- AlNi (Pm-3m, cubic), Hf diffusing by the vacancy mechanism, starting from Hf_Ni + V_Ni, lowest-energy pair with Hf moved to the Al site: RPBE on r2SCAN geometries (remark: the same calculation in r2SCAN missed its lab check; an upper bound) activation energy of diffusion at a fixed vacancy concentration 2.09 eV
- RhSi (Pnma, orthorhombic), Cd diffusing by the vacancy mechanism, substitutional on the Si site, paired with a Si vacancy, b < a < c setting: r²SCAN (remark: this method missed its lab check) activation energy of diffusion at a fixed vacancy concentration 0.67 eV
- Al2Pt (Fm-3m, cubic), Cu diffusing by the vacancy mechanism, substitutional on the Al site, paired with V_Al: RPBE on r2SCAN geometries (remark: the same calculation in r2SCAN missed its lab check) activation energy of diffusion at a fixed vacancy concentration 0.83 eV
- WC (P-6m2, hexagonal), Zn diffusing by the vacancy mechanism, substitutional on the W site, paired with V_W: r²SCAN (remark: this method missed its lab check) activation energy of diffusion at a fixed vacancy concentration 2.49 eV
- Mo2C (Pbcn), Zr migration by the vacancy mechanism, on Mo's site, paired with a vacancy of Mo, axes a < c < b: PBEsol on r2SCAN geometries (remark: the same calculation in r2SCAN missed its lab check) activation energy of diffusion at a fixed vacancy concentration 2.68 eV
- TiSi (Pnma, orthorhombic), Sn diffusing by the vacancy mechanism, Si-site substitution plus Si vacancy, b < c < a cell convention: optB86b-vdW on r2SCAN geometries (remark: the same calculation in r2SCAN missed its lab check) activation energy of diffusion at a fixed vacancy concentration 2.82 eV
- NbAl3 (I4/mmm), Be migration by the vacancy mechanism, on Al's site, paired with a vacancy of Al: PBEsol on r2SCAN geometries (remark: the same calculation in r2SCAN missed its lab check) activation energy of diffusion at a fixed vacancy concentration 1.29 eV
- AlTi2N (P63/mmc, hexagonal), Cr diffusing by the vacancy mechanism, substitutional on the Al site, paired with V_Al: optB86b-vdW on r2SCAN geometries (remark: the same calculation in r2SCAN missed its lab check) activation energy of diffusion at a fixed vacancy concentration 0.84 eV
- AlRu (Pm-3m, cubic), Ir diffusing by the vacancy mechanism, substitutional on the Al site, paired with V_Al: r²SCAN (remark: this method missed its lab check; an upper bound; the vacancy wasn't relaxed in its final electronic state) activation energy of diffusion at a fixed vacancy concentration 3.21 eV
- Ta2C (P-3m1, trigonal), Fe diffusing by the vacancy mechanism, substitutional on the Ta site, paired with V_Ta: RPBE on r2SCAN geometries (remark: the same calculation in r2SCAN missed its lab check) activation energy of diffusion at a fixed vacancy concentration 2.32 eV
- TiAlN2 (I41/amd), In migration by the vacancy mechanism, an ordered alloy, on N's site, paired with a vacancy of N: r²SCAN (remark: this method missed its lab check; an upper bound) activation energy of diffusion at a fixed vacancy concentration 1.78 eV
- Al2Au (Fm-3m, cubic), La diffusing by the vacancy mechanism, substitutional on the Al site, paired with V_Al: RPBE on r2SCAN geometries (remark: the same calculation in r2SCAN missed its lab check; an upper bound) activation energy of diffusion at a fixed vacancy concentration -0.41 eV